Calculated properties

Task: estimate the r2SCAN+U result for Ba₃Cu₂O₄F₂ [I4/mmm, No. 139].
Answer: ΔE_f -2.52 eV/atom

Task: estimate the DFT-r2SCAN result for CsNi(CN)2Br [I4/mmm].
Answer: first-neighbor distance r(C–N) 1.16 Å, first-neighbor distance r(Ni–C) 1.84 Å, first-neighbor distance r(Ni–N) 2.03 Å, first-neighbor distance r(Ni–Br) 2.62 Å and first-neighbor distance r(Cs–Br) 3.57 Å

Task: estimate the DFT-r2SCAN result for TiCrCo [Imma].
Answer: magnetic moment per atom 0.00 Bohr magnetons per atom

Q: What does DFT-HSE06 give for Sb2Se3 [P21/m]?
A: The calculated band gap is 0.50 eV.
Experimentally, Sb2Se3 (orthorhombic, Pnma) has a band gap of 1.2 eV.